First-principles data

Formula & Space group & Case & Functional & Remark & Ionization energy [eV] \\
\hline
(11-20)-oriented rhombohedral RbDyO2 surface & R-3m & d_slab = 3.5 Å & r²SCAN & - & 2.47 \\
MgPSe3 & - & two-dimensional structure & r²SCAN+D3(BJ) & - & 6.26 \\
CdZn4S5 & Imm2 & (010) surface, 9.6 Å film & r²SCAN & - & 6.20 \\
Sr2Zn3O5 & - & film, in (010) orientation,, approximately 8 Å thick, indexed in the ordered unit cell, with Hg on the outermost Zn sites & vdW-DF3-opt1 & - & 4.78 \\
(010)-oriented triclinic CsGaCl3 surface & P-1 & d_slab = 19.9 Å & HSE06 & - & 6.56 \\
(010)-oriented monoclinic ScBiSe3 surface & P2_1/m & d_slab = 3.9 Å & WC & - & 5.68 \\
(100)-oriented tetragonal YSc4N5 surface & I4/m & d_slab = 7.2 Å & LDA & - & 3.88 \\
rhombohedral Zr3VS8 & R-3m & two-dimensional structure, 2 monolayers & HSE06+D3(BJ) & - & 6.82 \\
CoTeMoO6 & - & neutral V_O defect (1-fold site) in a sheet, supercell size: 36 atoms & HSE06 & not the ground state; doubtful & 6.08 \\
(010)-oriented monoclinic Ta2SnO6 surface & C2/m & d_slab = 7.7 Å & r²SCAN & - & 5.77 \\
Rb2LiRhH6 & P-3m1 & (11-20) surface, 11.8 Å film & TM & - & 4.21 \\
Ga3BN3P & P3m1 & (11-20) surface, 4.8 Å film & WC & - & 5.32 \\